Task: estimate the hybrid DFT (HSE06) result for Zr at the Hf position in Sc4Hf3TaN8 in R-3m (substituted fraction x = 1/6).
Answer: density of electronic states g(E) within roughly 0.4 eV on either side of the Fermi level 0.208 states/eV per atom

Q: What does hybrid DFT (HSE06) give for Co substituting for Ni in MnNiSn in F-43m (1 in 8)?
A: The density of electronic states g(E) within roughly 0.4 eV on either side of the Fermi level is 0.392 states/eV per atom, the spin polarization near the Fermi level is -14.94 %, the total spin magnetic moment of the cell is 32.85 μ_B and the maximum site-projected spin moment is 4.139 μ_B.

Q: What does hybrid DFT (HSE06) give for a neutral missing Pd atom in Y2IrPdC in P4/mmm (40 atoms/cell)?
A: The density of electronic states g(E) within roughly 0.4 eV on either side of the Fermi level is 0.340 states/eV per atom.

Task: estimate the MS1 result for LaV2Si2C in P4/mmm.
Answer: density of electronic states g(E) within roughly 0.4 eV on either side of the Fermi level 0.572 states/eV per atom

Q: What does GAM give for a neutral missing Sr atom in SrIr2B2 in Fddd (30 atoms/cell)?
A: The density of electronic states g(E) within roughly 0.4 eV on either side of the Fermi level is 0.214 states/eV per atom.

Q: What does HSE12s give for Sr6Y3CdAg5 in Pmc2_1 (middle one of the dopant pairs)?
A: The density of electronic states g(E) within roughly 0.4 eV on either side of the Fermi level is 0.765 states/eV per atom.

Task: estimate the hybrid DFT (HSE06) result for Be at the Ag position in L1₂-ordered Pt3Ag (substituted fraction x = 1/8).
Answer: density of electronic states g(E) within roughly 0.4 eV on either side of the Fermi level 0.594 states/eV per atom

Task: estimate the rVV10 result for a neutral missing S atom (site 1 of 8) in NbW2SnS8 in P3m1 (36 atoms/cell).
Answer: density of electronic states g(E) within roughly 0.4 eV on either side of the Fermi level 0.308 states/eV per atom

Q: What does DFT (LDA) give for Se at the O position (4-fold site) in IrNi2AgO6 in R3 (substituted fraction x = 1/24)?
A: The density of electronic states g(E) within roughly 0.4 eV on either side of the Fermi level is 0.674 states/eV per atom, the spin polarization near the Fermi level is -11.08 %, the total spin magnetic moment of the cell is 4.66 μ_B and the maximum site-projected spin moment is 1.067 μ_B.

Task: estimate the DFT (PBEsol) result for Cd at the Ag position (site 2 of 5) in Pd4Ag5Sn3 in P3m1 (substituted fraction x = 1/20).
Answer: density of electronic states g(E) within roughly 0.4 eV on either side of the Fermi level 0.392 states/eV per atom

Q: What does r2SCAN+SOC give for a neutral Ta vacancy in TaNbW2 in Fm-3m (32-atom cell)?
A: The density of electronic states g(E) within roughly 0.4 eV on either side of the Fermi level is 0.738 states/eV per atom.

Q: What does hybrid DFT (HSE06) give for NbMn4In in F-43m?
A: The density of electronic states g(E) within roughly 0.4 eV on either side of the Fermi level is 0.515 states/eV per atom, the spin polarization near the Fermi level is -12.39 % and the maximum site-projected spin moment is 3.636 μ_B.

Task: estimate the DFT (r2SCAN) result for Ti4CoRh in P4/mmm.
Answer: density of electronic states g(E) within roughly 0.4 eV on either side of the Fermi level 0.745 states/eV per atom

Q: What does r2SCAN+D3(BJ)-ATM give for N at the S position (site 2 of 3) in TaSnS3Se in P3m1 (substituted fraction x = 1/12)?
A: The density of electronic states g(E) within roughly 0.4 eV on either side of the Fermi level is 0.403 states/eV per atom.

Q: What does DFT (PBEsol) give for Zr at the Ta position in Ta2AlC MAX phase in P6_3/mmc (x_Zr = 2.78%)?
A: The density of electronic states g(E) within roughly 0.4 eV on either side of the Fermi level is 0.307 states/eV per atom.

Task: estimate the AM05 result for TiTaC2 in P4/mmm (remark: doubtful).
Answer: density of electronic states g(E) within roughly 0.4 eV on either side of the Fermi level 0.273 states/eV per atom

Q: What does BEEF-vdW give for a neutral missing vanadium atom (site 1 of 5) in V12Al3Sn in Pmmm (32 atoms/cell)?
A: The density of electronic states g(E) within roughly 0.4 eV on either side of the Fermi level is 1.275 states/eV per atom.

Task: estimate the hybrid DFT (HSE06) result for S substituting for O in Sc9In3O2 in P-3m1 (1 in 4).
Answer: density of electronic states g(E) within roughly 0.4 eV on either side of the Fermi level 0.736 states/eV per atom

Task: estimate the DFT (PBEsol) result for La2Pt4InSi3 in P-4m2.
Answer: density of electronic states g(E) within roughly 0.4 eV on either side of the Fermi level 0.537 states/eV per atom

Q: What does DFT (PBEsol) give for Al at the Mg position in D019 Mg3Y (substituted fraction x = 1/18)?
A: The density of electronic states g(E) within roughly 0.4 eV on either side of the Fermi level is 0.723 states/eV per atom.

Q: What does DFT (PBEsol) give for RuPdAl2 in Cmmm?
A: The density of electronic states g(E) within roughly 0.4 eV on either side of the Fermi level is 0.249 states/eV per atom.

Q: What does DFT (r2SCAN) give for Si at the Sn position in VPd9Sn2 in P4/mmm (substituted fraction x = 1/4)?
A: The density of electronic states g(E) within roughly 0.4 eV on either side of the Fermi level is 0.492 states/eV per atom, the spin polarization near the Fermi level is 33.41 % and the maximum site-projected spin moment is 1.654 μ_B.

Task: estimate the DFT (PBEsol) result for Ga at the Mn position in a sheet of VMn3Te8 (substituted fraction x = 1/9).
Answer: density of electronic states g(E) within roughly 0.4 eV on either side of the Fermi level 0.589 states/eV per atom, spin polarization near the Fermi level 2.61 % and maximum site-projected spin moment 2.926 μ_B

Q: What does DFT (LDA) give for Sc3In5 in Cmmm?
A: The density of electronic states g(E) within roughly 0.4 eV on either side of the Fermi level is 0.655 states/eV per atom.

Task: estimate the DFT (PBEsol) result for Li at the Ge position in A15 V3Ge (substituted fraction x = 1/8).
Answer: density of electronic states g(E) within roughly 0.4 eV on either side of the Fermi level 1.304 states/eV per atom

Task: estimate the r2SCAN+SOC result for Zr at the Nb position in TaNb2W4Mo in Pmmm (substituted fraction x = 1/8).
Answer: density of electronic states g(E) within roughly 0.4 eV on either side of the Fermi level 0.558 states/eV per atom

Task: estimate the vdW-DF3-opt2 result for Cd substituting for Pd in ScPd2Cu in P4/mmm (1 in 16).
Answer: density of electronic states g(E) within roughly 0.4 eV on either side of the Fermi level 0.523 states/eV per atom

Task: estimate the DFT (r2SCAN) result for Y4Ru3Rh in P4/mmm.
Answer: density of electronic states g(E) within roughly 0.4 eV on either side of the Fermi level 0.626 states/eV per atom

Task: estimate the HISS result for a neutral missing Pd atom (site 1 of 5) in ZrPd14Au in P4/mmm (32 atoms/cell).
Answer: density of electronic states g(E) within roughly 0.4 eV on either side of the Fermi level 0.697 states/eV per atom

Task: estimate the DFT (PBEsol) result for ordered Cs0.5Rb0.5F2 in Cmmm.
Answer: density of electronic states g(E) within roughly 0.4 eV on either side of the Fermi level 0.622 states/eV per atom, GH 12.96 GPa, Young's modulus (Voigt–Reuss–Hill average) 32.42 GPa, mixing energy relative to CsF2 and RbF2 in the I4/mmm structure 4.852 meV/atom, ν (Hill average) 0.251 and aggregate compressional wave velocity VP 3.052 km s⁻¹

Task: estimate the TM result for Cl substituting for Br in Ca3Cu2O4Br2 in I4/mmm (10% Cl).
Answer: density of electronic states g(E) within roughly 0.4 eV on either side of the Fermi level 0.143 states/eV per atom

Task: estimate the HISS result for a neutral Se interstitial in In3SbSe2 in I4/mmm (30-atom cell).
Answer: density of electronic states g(E) within roughly 0.4 eV on either side of the Fermi level 0.250 states/eV per atom